Computed values

Q: What does r2SCAN+rVV10 give for the (001) surface of Na2Th3Te6 (space group C2/m)?
A: The surface energy σ is 0.32 J/m2.

Task: estimate the r²SCAN result for InTi3C (010) (space group #63).
Answer: surface energy σ 1.74 J/m2

Q: What does r²SCAN give for Ga3Pd4La2 (010) (space group #64)?
A: The surface energy σ is 1.07 J/m2.

Q: What does r²SCAN give for GaCsS3 (100) (space group #14)?
A: The surface energy σ is 0.14 J/m2.

Q: What does r²SCAN give for the (310) surface of MnSc2S4 (space group Fd-3m)?
A: The surface energy σ is 0.76 J/m2.

Task: estimate the r²SCAN result for the (11-21) surface of NbIrZn (space group P-62m).
Answer: surface energy σ 2.04 J/m2

Q: What does r2SCAN+rVV10 give for Sb4BO16P3 (010) (space group #8)?
A: The surface energy σ is 2.60 J/m2.

Q: What does r²SCAN give for InZnTi2 (100) (space group #123)?
A: The surface energy σ is 1.57 J/m2.

Task: estimate the r2SCAN+rVV10 result for VSi7As8S8 (01-1) (space group #1).
Answer: surface energy σ 0.14 J/m2

Task: estimate the r²SCAN result for CdTm3N (210) (space group #221).
Answer: surface energy σ 1.55 J/m2

Q: What does r²SCAN give for Am2MnN3 (103) (space group #71)?
A: The surface energy σ is 1.53 J/m2.

Q: What does r²SCAN give for Pt7Rh16Mo (10-1) (space group #8)?
A: The surface energy σ is 2.50 J/m2.

Q: What does r2SCAN+U give for CaCrTiP3O12 (11-20) (space group #161)?
A: The surface energy σ is 1.16 J/m2.

Q: What does r²SCAN give for the (041) surface of La2Cu2Ga (space group Cmmm)?
A: The surface energy σ is 0.80 J/m2.

Task: estimate the r²SCAN result for Sn5Rh3Ca2 (041) (space group #36).
Answer: surface energy σ 0.90 J/m2

Q: What does r2SCAN+rVV10 give for Bi8Ga15MnP8 (201) (space group #5)?
A: The surface energy σ is 0.72 J/m2.

Q: What does r²SCAN give for fcc lanthanum metal (110) (space group #225)?
A: The surface energy σ is 0.77 J/m2.

Task: estimate the r2SCAN+rVV10 result for the (11-26) surface of MoF3 (space group R-3c).
Answer: surface energy σ 1.15 J/m2

Q: What does r²SCAN give for Ga3Zr5 (321) (space group #140)?
A: The surface energy σ is 1.83 J/m2.

Q: What does r²SCAN give for rock-salt tin monoarsenide (110)?
A: The surface energy σ is 0.51 J/m2.

Task: estimate the r²SCAN result for ThCr2Si2-type Ni2CeAs2 (116).
Answer: surface energy σ 0.91 J/m2

Task: estimate the r²SCAN result for Zr5Te4 (210) (space group #87).
Answer: surface energy σ 0.63 J/m2

Task: estimate the r²SCAN result for the (021) surface of Rb2C2O4 (space group Pbam).
Answer: surface energy σ 0.23 J/m2

Task: estimate the r²SCAN result for Ba3SiS5 (010) (space group #62).
Answer: surface energy σ 0.46 J/m2